When BuSH adsorbed on Si(111), with one H on each top Si atom (intact molecule, surface coverage 0.87 nm^-2) is calculated with r²SCAN+rVV10, the E_def(surface) is 0.00 eV, the deformation energy of the adsorbate is 0.00 eV, the adsorbate-slab interaction energy, excluding deformation energies is -0.32 eV and the ΔEc,nl on adsorption (nonlocal dispersion term) is -0.26 eV.